{"compound": "N(Si)2 dangling-bond defect near the interfaces of Si3N4 with the polar faces of GaN", "system": "4.8 Å into the amorphous Si3N4 from interface 2, the N face, (000-1), of GaN against Si3N4, total charge 0, reaction: N• + H2 → N-H + H", "method": "r²SCAN+rVV10", "remark": "one path at one site in one model; not checked against measurements", "energy of the initial state with respect to the neutral dangling bond plus free H2 [eV]": 0.30, "saddle-point energy relative to the neutral dangling bond and H2 at infinite separation [eV]": 0.36, "ΔEFS vs. DB⁰ + H2(g) [eV]": -0.12, "asymptotic reaction energy (separated reactants to separated products) [eV]": -0.03}
{"compound": "a C dangling bond (backed by three Si) near the interface of SiO2 on the polar faces of 4H-SiC (model 2)", "system": "0.8 Å into the 4H-SiC from interface 2, the C face, (000-1), of 4H-SiC against SiO2, total charge 0, reaction: C• + H2 → C-H + H", "method": "r2SCAN", "remark": "one path at one site in one model; the same calculation in HSE06 missed its lab check", "energy of the initial state with respect to the neutral dangling bond plus free H2 [eV]": 0.08, "saddle-point energy relative to the neutral dangling bond and H2 at infinite separation [eV]": 0.89, "ΔEFS vs. DB⁰ + H2(g) [eV]": 0.28, "asymptotic reaction energy (separated reactants to separated products) [eV]": 0.35}
{"compound": "Si dangling bond back-bonded to three Si atoms near the interface of a Si(001)/SiO2/HfO2 stack", "system": "0.6 Å into the Si from interface 4, the lower (001) face of Si against SiO2, total charge 0, reaction: Si• + H2 → Si-H + H", "method": "r²SCAN+rVV10", "remark": "one path at one site in one model; the released atom ends up bonded, not free; an end point may not be fully relaxed; the same calculation in HSE06 missed its lab check", "energy of the initial state with respect to the neutral dangling bond plus free H2 [eV]": 0.18, "asymptotic reaction energy (separated reactants to separated products) [eV]": 1.31}
{"compound": "Si dangling bond backed by two O and one Si near the SiO2/Si(001) interface (model 2)", "system": "0.9 Å into the amorphous SiO2 from interface 1, total charge 0, reaction: Si• + H2 → Si-H + H", "method": "r2SCAN", "remark": "one path at one site in one model; the same calculation in HSE06 missed its lab check", "energy of the initial state with respect to the neutral dangling bond plus free H2 [eV]": -0.03, "saddle-point energy relative to the neutral dangling bond and H2 at infinite separation [eV]": 0.85, "asymptotic reaction energy (separated reactants to separated products) [eV]": 0.92}